Q: What does PET-OMAD-S (machine-learned potential) give for LiAg3I4 [I-42m]?
A: The lowest optical phonon at the zone centre (negative if imaginary) is 25.77 cm⁻¹.

Q: What does DFT (PBEsol) give for Cs2TiBr5I [I4mm] (+1% biaxial strain in the (110) plane)?
A: The lowest optical phonon at the zone centre (negative if imaginary) is 25.86 cm⁻¹.